Computed values

compound	space group	system	theory	remark	result
Si-I	-	Zn at an interstitial site (Zn(i)), in its lowest form at each charge	r2SCAN meta-GGA	-	elastic dipole P at charge +2, Fermi level at the valence band maximum, with Pij = P δij (positive for expansion of the host) 6.4 eV
B2 NiAl	Pm-3m	Mg-on-Al substitution (Mg(Al))	r2SCAN meta-GGA	not checked against measurements	elastic dipole P, with Pij = P δij (positive for expansion of the host) 3.5 eV